In the lab, unstrained Fe0.2Ni0.8 (alloy, fcc, Fm-3m) shows a density of 8.65 g/cm³ (298 K). We ran r2SCAN on FeNi4 intermetallic (Immm) ((100)-plane biaxial strain: +1.5%) and found that its lattice parameter a is 2.454 Å, its lattice constant b is 3.553 Å, its c is 12.62 Å, its theoretical density is 8.772 g/cm3, its average nearest-neighbor distance is 2.454 Å and its distance from nickel to the closest atom in its first coordination shell is 2.454 Å.
When MgZn3S2Te2 (Pm) is calculated with PET-OMAD-S (machine-learned potential), the lowest ω_opt(Γ) (< 0 if imaginary) is 33.42 cm^-1.